rVV10 predicts that a substitutional Ga impurity at the Pt site (GaPt) (next to 6 Se) in PtSeTe (space group No. 12) (1/12 substitution) has a substitution energy of -0.3 eV. N12 predicts that C substituting for Zn in spinel ZnGa2O4 (space group Fd-3m) (1 in 4) (remark: doubtful: it includes the strain energy of another functional's geometry) has a substitution energy of 5.8 eV. PBEsol predicts that Cl substituting for Se (4-fold site) in PbCd3Se2Te2 (space group Cm) (1 in 8) has a substitution energy of 0.0 eV. rMS-RPBEl predicts that N substituting for C (next to 1 Al and 3 W) in WAlC2 (space group P3m1) (1 in 18) (remark: doubtful: it includes the strain energy of another functional's geometry) has a substitution energy of -1.0 eV. r2SCAN gives a substitutional Cr impurity at the Mn site (CrMn) in MnPtNi₂N (space group No. 123) (1/8 substitution) a substitution energy of 0.5 eV. PBEsol gives a substitutional Cu impurity at the Ag site (CuAg) in SrAgO₂ (space group No. 123) (1/8 substitution) a substitution energy of -0.9 eV. r2SCAN+SOC gives a substitutional Sb impurity at the Te site (SbTe) in AgHg₂GaTe₄ (space group No. 121) (1/16 substitution) (remark: doubtful: it includes the strain energy of another functional's geometry) a substitution energy of 0.9 eV. MS-B86bl predicts that a substitutional W impurity at the Mn site (WMn) in Mn₂AlB₂ MAB phase (space group No. 65) (1/10 substitution) (remark: doubtful: it includes the strain energy of another functional's geometry) has a substitution energy of 0.9 eV. PET-OMAD-S (machine-learned potential) predicts that a substitutional Cd impurity at the Ga site (CdGa) in Ca₃Mg₂Ga (space group No. 12) (1/6 substitution) has a substitution energy of 0.2 eV. BEEF-vdW predicts that a substitutional Hf impurity at the Zr site (HfZr) in ZrCu₂Ga (space group No. 194) (1/8 substitution) has a substitution energy of 0.2 eV. PET-OMAD-S (machine-learned potential) predicts that In substituting for Ga in MgPt5Ga (space group P4/mmm) (1 in 4) has a substitution energy of 1.1 eV. r2SCAN gives a substitutional Bi impurity at the Pb site (BiPb) (site 2 of 3) in Pb₆STe₅ (space group No. 164) (1/24 substitution) (remark: doubtful) a substitution energy of 1.2 eV. r2SCAN+SOC predicts that Sn substituting for Zn in Mg5Ag5Zn2 (space group C2/m) (1 in 6) (remark: doubtful: it includes the strain energy of another functional's geometry) has a substitution energy of -0.1 eV. r2SCAN+D3(BJ) gives a substitutional Ga impurity at the Si site (GaSi) (site 1 of 2) in orthorhombic SiAs₂ (space group No. 55) (1/16 substitution) a substitution energy of 0.3 eV. r2SCAN+SOC gives a substitutional Ga impurity at the Au site (GaAu) in WPt₆Au (space group No. 123) (1/4 substitution) (remark: doubtful: it includes the strain energy of another functional's geometry) a substitution energy of -1.5 eV. r2SCAN predicts that a substitutional Zr impurity at the Ti site (ZrTi) in TiPtPd (space group No. 62) (1/8 substitution) has a substitution energy of -0.2 eV.